Computed values

Calculations on CaRh2Sn [Fm-3m] with r2SCAN yield a volume of 17 Å³ per atom.
Calculations on Ru2VSi [Fm-3m] with r2SCAN yield a volume of 13 Å³ per atom.
With r2SCAN, we obtain for Ir3Cu [P4/mmm] a volume of 14 Å³ per atom.
Calculations on Sm2Sn2O7 (samarium stannate) [Fd-3m] with HSE06 yield a volume of 13 Å³ per atom.